Formula, Theory, Remark, Static dielectric constant
a-Ta₀.₃₆Sr₀.₃₅Hf₀.₂₉O₁.₈₃, r2SCAN meta-GGA, a learned potential made the glass, 14.4